{"compound": "dissociation of adsorbed CH3CH2C into adsorbed CH3CHC and H on Rh(211)", "method": "harmonic transition-state theory on r2SCAN+rVV10//rev-vdW-DF2", "remark": "the same calculation in rev-vdW-DF2 missed its lab check on barriers; the slab's lower magnetic state isn't used", "200 °C forward rate constant, log10(k/s⁻¹)": 8.0, "300 °C forward rate constant, log10(k/s⁻¹)": 8.8, "400 °C forward rate constant, log10(k/s⁻¹)": 9.4, "log10 k_b (s⁻¹ per site, unit coverages) at 300 °C": 5.5}
{"compound": "reaction Ru(dmbd)(CO)3* → Ru(dmbd)(CO)2* + CO* on Ru(10-11)", "system": "dmbd: 2,3-dimethylbutadiene", "method": "harmonic transition-state theory on optB88-vdW//rev-vdW-DF2", "remark": "the same calculation in rev-vdW-DF2 missed its lab check on barriers; it probably has a faster way to split", "200 °C forward rate constant, log10(k/s⁻¹)": 12.7, "300 °C forward rate constant, log10(k/s⁻¹)": 12.7, "400 °C forward rate constant, log10(k/s⁻¹)": 12.7, "log10 k_b (s⁻¹ per site, unit coverages) at 300 °C": 7.2, "log10 of the reactive sticking probability at 300 °C": 0.0}
{"compound": "the reaction Ir(CH2CHCHCH2)(Cp)* → Ir(Cp)* + CH2CHCHCH2* on Ir(211)", "method": "harmonic transition-state theory on rev-vdW-DF2", "remark": "this method missed its lab check on barriers", "200 °C forward rate constant, log10(k/s⁻¹)": 11.8, "300 °C forward rate constant, log10(k/s⁻¹)": 12.1, "400 °C forward rate constant, log10(k/s⁻¹)": 12.3, "log10 k_b (s⁻¹ per site, unit coverages) at 300 °C": -4.6, "log10 of the reactive sticking probability at 300 °C": 0.0}
{"compound": "dissociation of adsorbed CCHO into adsorbed CCO and H on Mo(111)", "method": "harmonic transition-state theory on rev-vdW-DF2", "remark": "this method missed its lab check on barriers", "200 °C forward rate constant, log10(k/s⁻¹)": 8.1, "300 °C forward rate constant, log10(k/s⁻¹)": 9.0, "400 °C forward rate constant, log10(k/s⁻¹)": 9.7, "log10 k_b (s⁻¹ per site, unit coverages) at 300 °C": 5.3}
{"compound": "surface reaction NH2N_ads → NH2_ads + N_ads on HfN(100) terminated by both Hf and N atoms", "method": "harmonic transition-state theory on r2SCAN+rVV10//rev-vdW-DF2", "remark": "the same calculation in rev-vdW-DF2 missed its lab check on barriers; the program warned about an electronic state", "200 °C forward rate constant, log10(k/s⁻¹)": 5.4, "300 °C forward rate constant, log10(k/s⁻¹)": 6.8, "400 °C forward rate constant, log10(k/s⁻¹)": 7.8, "log10 k_b (s⁻¹ per site, unit coverages) at 300 °C": -4.8}
{"compound": "reaction C2H5* + O* → C2H4* + OH* on the Pt(111) surface", "method": "harmonic transition-state theory on r2SCAN+rVV10//rev-vdW-DF2", "remark": "the same calculation in rev-vdW-DF2 missed its lab check on barriers", "common logarithm of the rate constant of the forward reaction in s⁻¹ per site, at 200 °C and unit coverages": 0.2, "common logarithm of the rate constant of the forward reaction in s⁻¹ per site, at 300 °C and unit coverages": 2.2, "common logarithm of the rate constant of the forward reaction in s⁻¹ per site, at 400 °C and unit coverages": 3.7, "log10 k_b (s⁻¹ per site, unit coverages) at 300 °C": 0.6}
{"compound": "loss of one Br ligand from Al(N(CH3)2)Br2* to form Al(N(CH3)2)Br* + Br* on γ-TiAl(110) (Al-terminated)", "method": "harmonic transition-state theory on r2SCAN+rVV10//rev-vdW-DF2", "remark": "the same calculation in rev-vdW-DF2 missed its lab check on barriers; the slab's lower magnetic state isn't used", "200 °C forward rate constant, log10(k/s⁻¹)": 10.5, "300 °C forward rate constant, log10(k/s⁻¹)": 10.8, "400 °C forward rate constant, log10(k/s⁻¹)": 11.1, "log10 k_b (s⁻¹ per site, unit coverages) at 300 °C": 11.5, "log10 of the reactive sticking probability at 300 °C": 0.0}
{"compound": "SiF3CH3(ads) → SiF2CH3(ads) + F(ads) on Si-terminated C54-phase TiSi2(111)", "method": "harmonic transition-state theory on optB88-vdW//rev-vdW-DF2", "remark": "the same calculation in rev-vdW-DF2 missed its lab check on barriers", "200 °C forward rate constant, log10(k/s⁻¹)": 1.5, "300 °C forward rate constant, log10(k/s⁻¹)": 3.3, "400 °C forward rate constant, log10(k/s⁻¹)": 4.5, "log10 k_b (s⁻¹ per site, unit coverages) at 300 °C": 5.4, "log10 of the reactive sticking probability at 300 °C": -9.4}
{"compound": "Nb(CH3)* + H* → Nb* + CH4* on the silicon-terminated (10-12) surface of NbSi2", "method": "harmonic transition-state theory on RPBE//rev-vdW-DF2", "remark": "the surface itself rearranges; the saddle is only one stage's, and another may be higher; DFT didn't follow the whole path", "common logarithm of the rate constant of the forward reaction in s⁻¹ per site, at 200 °C and unit coverages": 1.2, "common logarithm of the rate constant of the forward reaction in s⁻¹ per site, at 300 °C and unit coverages": 3.1, "common logarithm of the rate constant of the forward reaction in s⁻¹ per site, at 400 °C and unit coverages": 4.5, "log10 k_b (s⁻¹ per site, unit coverages) at 300 °C": 4.3}
{"compound": "surface decomposition of AlHBr2* to AlHBr* + Br* on the Al termination of Al3Ta(110)", "method": "harmonic transition-state theory on RPBE//rev-vdW-DF2", "200 °C forward rate constant, log10(k/s⁻¹)": 6.9, "300 °C forward rate constant, log10(k/s⁻¹)": 7.9, "400 °C forward rate constant, log10(k/s⁻¹)": 8.6, "log10 k_b (s⁻¹ per site, unit coverages) at 300 °C": 11.2, "log10 of the reactive sticking probability at 300 °C": 0.0}
{"compound": "the reaction Al(CH3CH(CH2)CH3)(Me-amd)* → Al(CH3CH(CH2)CH3)* + Me-amd* on Al/Sc-terminated Al3Sc(111)", "system": "Me-amd: N,N'-dimethylacetamidinate", "method": "harmonic transition-state theory on rev-vdW-DF2", "remark": "this method missed its lab check on barriers; DFT didn't follow the whole path", "200 °C forward rate constant, log10(k/s⁻¹)": 7.4, "300 °C forward rate constant, log10(k/s⁻¹)": 8.1, "400 °C forward rate constant, log10(k/s⁻¹)": 8.6, "log10 k_b (s⁻¹ per site, unit coverages) at 300 °C": 9.4}
{"compound": "reaction Ni(CH2CHCH2)(Cp)* → Ni(CH2CHCH)(Cp)* + H* on Ni(111)", "method": "harmonic transition-state theory on r2SCAN+rVV10//rev-vdW-DF2", "remark": "the same calculation in rev-vdW-DF2 missed its lab check on barriers; the barrier may be too low, as DFT didn't follow the whole path", "200 °C forward rate constant, log10(k/s⁻¹)": 8.2, "300 °C forward rate constant, log10(k/s⁻¹)": 8.9, "400 °C forward rate constant, log10(k/s⁻¹)": 9.4, "log10 k_b (s⁻¹ per site, unit coverages) at 300 °C": -7.3, "log10 of the reactive sticking probability at 300 °C": 0.0}